monoclinic hafnium oxide, In replacing Hf paired with an O vacancy, net charge -1, at the O lattice position having 3 Hf atoms 2.04 to 2.14 Å away
functional: r²SCAN
atoms-in-molecules (AIM) charge of one oxygen atom 2.9 Å from the defect's center: -1.32 e
q_Bader(O) for one atom 3.0 Å from the defect center (lower of 2 distinct values at this distance): -1.38 e
q_Bader(O) at 3.0 Å from the defect centre (mean of 2 atoms, higher-valued of 2 distinct sets there): -1.31 e
atoms-in-molecules (AIM) charge of one oxygen atom 3.1 Å from the defect's center: -1.36 e
average net Bader charge of 2 oxygen atoms at a distance of 3.6 Å from the defect centre: -1.31 e
atoms-in-molecules (AIM) charge of one oxygen atom 3.7 Å from the defect's center: -1.36 e

surface-hydroxylated (0001) α-Al2O3 (areal density of bridging OH = 15.3 nm⁻²), surface O atom (bonded to Al, and to Mo of the adsorbate; 0.6 Å above the adsorbate-free surface's top heavy atom) beside the adsorbed product of the step O-H* + MoF6 → O-MoF5* + HF, surface coverage 0.73 nm⁻²
functional: r2SCAN on r2SCAN+rVV10 geometries
remark: the product may have lower forms
initial-state Bader charge of O (no core hole): -1.01 e